Within DFT-r2SCAN, YPt2Si(100) surface (Pnma, No. 62) (d_slab = 7.3 Å) is found to have an electronic DOS in a window of about ±0.2 eV centered on the Fermi energy of 0.673 states/eV per atom.
SrAu2ZnSn(100) surface (I-4m2, No. 119) (d_slab = 8.8 Å) was studied in DFT-PBEsol, where its electronic DOS in a window of about ±0.2 eV centered on the Fermi energy equals 0.458 states/eV per atom.
PdFeOTe(101) surface (P4/nmm, No. 129) (d_slab = 3.5 Å) was studied in DFT-r2SCAN (remark: doubtful: the cells may differ in a second way, such as a distortion that only some of them made, so their differences needn't come from the stated change), where its electronic DOS in a window of about ±0.2 eV centered on the Fermi energy equals 0.557 states/eV per atom, its degree of spin polarisation around EF equals -28.48 % and its largest local magnetic moment (spin contribution) equals 3.235 μB.
Within HISS, Pt3Sn2(110) surface (Pnma, No. 62) (d_slab = 8.9 Å) is found to have an electronic DOS in a window of about ±0.2 eV centered on the Fermi energy of 0.348 states/eV per atom.